1. diberyllium carbide (Be2C) (Fm-3m, #225): r2SCAN+rVV10 bulk modulus K 208 GPa
2. ErYSe2 (erbium yttrium selenide) (P4/mmm, #123): DFT-r2SCAN bulk modulus K 88 GPa
3. CaScRuH6 (calcium scandium ruthenium hydride) (F-43m, #216): DFT-r2SCAN bulk modulus K 75 GPa
4. hafnium monosulfide (HfS) (P63/mmc, #194): DFT-r2SCAN bulk modulus K 146 GPa
5. YNbB4 (yttrium niobium boride) (Pmmm, #47): DFT-r2SCAN bulk modulus K 222 GPa
6. hydrogen bromide (HBr) (Pnma, #62): r2SCAN+D4 bulk modulus K 6 GPa
7. ordered Ge0.5Si0.5OsS2 (P1, #1): DFT-r2SCAN bulk modulus K 135 GPa
8. Sr3Ca2ZrIr (P4/nmm): DFT-PBEsol bulk modulus K 16 GPa
9. GaAlO3 (gallium aluminum oxide) (R3c, #161): DFT-r2SCAN bulk modulus K 244 GPa
10. AlMoO3 (aluminum molybdenum oxide) (R3m, #160): r2SCAN+U bulk modulus K 218 GPa
11. Zr2CI2 (R-3m, #166): r2SCAN+D4 bulk modulus K 45 GPa
12. Li2PbSnBi4Sb2 (R3m, #160): r2SCAN+rVV10 bulk modulus K 34 GPa
13. Ti3Sb4O12 (I-43d, #220): DFT-r2SCAN bulk modulus K 28 GPa
14. Al2W3(PO4)2S6 (P321, #150): r2SCAN+rVV10 bulk modulus K 61 GPa
15. Ti3Re2Ge3 (titanium rhenium germanide) (P63/mcm, #193): DFT-PBEsol bulk modulus K 193 GPa
16. LaIrO3 (lanthanum iridium oxide) (Pnma, #62): DFT-r2SCAN bulk modulus K 202 GPa
17. Cr-Ni compound CrNi (P4/mmm, #123): DFT-r2SCAN bulk modulus K 159 GPa
18. MgCoIrS4 (magnesium cobalt iridium sulfide) (Imma, #74): DFT-r2SCAN bulk modulus K 111 GPa
19. CsCu3SeS2 (P42/mmc, #131): DFT-r2SCAN bulk modulus K 66 GPa
20. RuBeGe (ruthenium beryllium germanide) (I4mm, #107): DFT-r2SCAN bulk modulus K 205 GPa
21. cadmium titanium oxide (CdTiO3) (R3c, #161): DFT-r2SCAN bulk modulus K 150 GPa [experiment: CdTiO3 (phase not stated): bulk modulus = 214 GPa]
22. Cu2(NH3)4SO4 (P-421c, #114): r2SCAN+U bulk modulus K 29 GPa
23. NaCl-type lutetium monobismuthide: r2SCAN+rVV10 bulk modulus K 63 GPa
24. KCa3Nb4O12 (potassium calcium niobium oxide) (Im-3, #204): DFT-r2SCAN bulk modulus K 188 GPa